Simulation summary

Within DFT (r2SCAN), Ti on Hf's site next to interstitial N in monoclinic HfO2 in P21/c (net spin 1 μB at charge +2 and 0 μB at charge +1) (remark: a lower electronic state was found; the host also self-traps holes; from an extrapolated curve; such barriers missed their lab check, and real ones can be far lower) is found to have a height of the crossing point above the initial-state minimum in the configuration coordinate diagram, hole capture at q = +1 of 0.07 eV and a Marcus activation energy for hole capture by the defect in charge state +1 of 0.08 eV.

The C–Mg complex (C(Si)–Mg(Si)) in 4H-SiC (both on k sites of Si, spin moment 1 μB in charge state -1 and 0 μB in charge state -2) was studied in DD-r2SCAN (remark: such barriers missed their lab check, and real ones can be far lower), where its classical barrier for electron capture at charge state -1 (configuration-coordinate diagram) equals 0.87 eV, its Marcus barrier height for electron trapping at the defect with charge -1 equals 1.02 eV and its Marcus activation energy for hole capture by the defect in charge state -2 equals 0.87 eV.

Within DFT (r2SCAN), Mo on Al's site in wurtzite AlN in P63mc (net spin 3 μB at charge 0 and 4 μB at charge -1, in a metastable form at charge 0) (remark: the carrier changes its orbital on the way; such barriers missed their lab check, and real ones can be far lower) is found to have a classical barrier for electron capture at charge state 0 (configuration-coordinate diagram) of 0.10 eV and a Marcus barrier height for electron trapping at the defect with charge 0 of 0.06 eV.

Within hybrid DFT (HSE06), C on O's site in monoclinic ZrO2 in P21/c (on the O site with 4 Zr neighbours at a mean 2.21 Å, net spin 1 μB at charge +1 and 0 μB at charge 0, in a metastable form at charge +1) (remark: one charge is never the lowest (negative U); such barriers missed their lab check, and real ones can be far lower) is found to have a classical barrier for electron capture at charge state +1 (configuration-coordinate diagram) of 0.43 eV and a Marcus barrier height for electron trapping at the defect with charge +1 of 0.32 eV.

Within DFT (r2SCAN), the C–Na complex (C(Si)–Na(i)) in diamond cubic Si in Fd-3m (net magnetization 1 μB (q = 0), 0 μB (q = -1)) (remark: one charge is never the lowest (negative U); the pair isn't bound at some charges; such barriers missed their lab check, and real ones can be far lower) is found to have a classical barrier for electron capture at charge state 0 (configuration-coordinate diagram) of 0.02 eV, a Marcus barrier height for electron trapping at the defect with charge 0 of 0.01 eV and a Marcus activation energy for hole capture by the defect in charge state -1 of 0.19 eV.

The Li–Mg complex (Li(Ga)–Mg(Ga)) in wurtzite GaN (total magnetization (μB): 1 for q = 0, 2 for q = -1, metastable minimum for q = 0) was studied in HISS (remark: may be a broken-symmetry spin state; such barriers missed their lab check, and real ones can be far lower), where its height of the crossing point above the initial-state minimum in the configuration coordinate diagram, hole capture at q = -1 equals 0.00 eV and its Marcus activation energy for hole capture by the defect in charge state -1 equals 0.00 eV.

Si on As's site next to a vacancy of As in zinc-blende GaAs in F-43m (net spin 1 μB at charge -1 and 0 μB at charge -2, in a metastable form at charge -1) was studied in DD-r2SCAN (remark: one charge is never the lowest (negative U); the pair isn't bound at some charges; one vibration describes it poorly; such barriers missed their lab check, and real ones can be far lower), where its classical barrier for electron capture at charge state -1 (configuration-coordinate diagram) equals 0.04 eV, its Marcus barrier height for electron trapping at the defect with charge -1 equals 0.02 eV and its Marcus activation energy for hole capture by the defect in charge state -2 equals 0.12 eV.

Within hybrid DFT (HSE06), the N–vacancy complex (N(O)–Va(Ga)) in beta-Ga2O3 in C2/m (mean bond lengths 1.84 Å to the 4 O neighbours of the Ga site and 1.87 Å to the 3 Ga neighbours of the O site, net magnetization 0 μB at charge +2 and 1 μB at charge +1) (remark: one charge is never the lowest (negative U); the same atoms are lower as another defect; it has rearranged away from the named sites; the host also self-traps holes; such barriers missed their lab check, and real ones can be far lower) is found to have a height of the crossing point above the initial-state minimum in the configuration coordinate diagram, hole capture at q = +1 of 0.18 eV and a Marcus activation energy for hole capture by the defect in charge state +1 of 0.15 eV.

Within DFT (r2SCAN), C on O's site next to a vacancy of O in alpha-Al2O3 in R-3c (net spin 0 μB at charge +2 and 1 μB at charge +1, in a metastable form at charge +2) (remark: a lower electronic state was found; the carrier changes its orbital on the way; one vibration describes it poorly; such barriers missed their lab check, and real ones can be far lower) is found to have a height of the crossing point above the initial-state minimum in the configuration coordinate diagram, hole capture at q = +1 of 0.10 eV.

Within hybrid DFT (HSE06), the Ga–W complex (Ga(Zn)–W(In)) in InGaZnO4 in P2/m (ordered-cation cell, In site, coordination number 6 (O), d_avg = 2.19 Å, M = 1 μB (q = +3), M = 2 μB (q = +2)) (remark: the pair isn't bound at some charges; from an extrapolated curve; such barriers missed their lab check, and real ones can be far lower) is found to have a classical barrier for electron capture at charge state +3 (configuration-coordinate diagram) of 0.02 eV, a Marcus barrier height for electron trapping at the defect with charge +3 of 0.02 eV, a height of the crossing point above the initial-state minimum in the configuration coordinate diagram, hole capture at q = +2 of 0.59 eV and a Marcus activation energy for hole capture by the defect in charge state +2 of 0.50 eV.

The Zr–vacancy complex (Zr(Si)–Va(Si)) in α-quartz SiO2 (net magnetization 0 μB (q = 0), 1 μB (q = -1)) was studied in HISS (remark: a lower electronic state was found; the carrier changes its orbital on the way; one vibration describes it poorly; from an extrapolated curve; such barriers missed their lab check, and real ones can be far lower), where its classical barrier for electron capture at charge state 0 (configuration-coordinate diagram) equals 0.00 eV.

Within hybrid DFT (HSE06), a P atom occupying a Se lattice site in sphalerite ZnSe (net magnetization 1 μB (q = 0), 0 μB (q = -1)) (remark: from an extrapolated curve; such barriers missed their lab check, and real ones can be far lower) is found to have a height of the crossing point above the initial-state minimum in the configuration coordinate diagram, hole capture at q = -1 of 0.01 eV and a Marcus activation energy for hole capture by the defect in charge state -1 of 0.00 eV.